First-principles data

a-InGaZnO4 model prepared by cooling at 270 K/ps, O atom (bonded to 1 Ga and 2 Zn; 3.74 Å from the defect) at interstitial H (charge -1; as a hydroxyl; nearest metals Ga at 2.3 Å, Ga at 2.6 Å, In at 2.9 Å, Ga at 2.9 Å and Zn at 3.0 Å) by LAK on r2SCAN geometries (remark: such values missed their lab check; a learned potential made the glass; metals trap two of the electrons, and in HSE06 such forms are almost never as stable as charge +1; includes a lasting rearrangement of the glass) => ¹⁷O QCC (C_Q) 4.60 MHz